First-principles data

Within DFT (r2SCAN), an O atom (bonded to 1 In, 1 Ga and 1 Zn; 3.13 Å from the defect) at an O vacancy (charge 0; the missing O was bonded to 1 In, 1 Ga and 1 Zn; nearest metals In at 1.6 Å, Ga at 1.7 Å, Zn at 1.8 Å, In at 3.7 Å and Zn at 4.0 Å) in amorphous InGaZnO$_{4}$ with a low mass density of 4.75 g cm⁻³ (remark: not checked against measurements; a learned potential made the glass; with the core hole its sign may differ) is found to have a ΔE$_{B}$(O 1s, initial state) with respect to the pristine-film O average of -0.26 eV and a change in the atom's initial-state O 1s binding energy on introducing the defect of 0.22 eV.